Simulation summary

O vacancy with added 2 F near the interface of Al-doped HfO2/SiO2 on Si(001), 0.5 Å into the amorphous SiO2 from interface 2, the first interface of SiO2 with HfO2
functional: HSE06
remark: one site in one model; shallow levels aren't counted
stable charge across the gap of Si: 0.00 e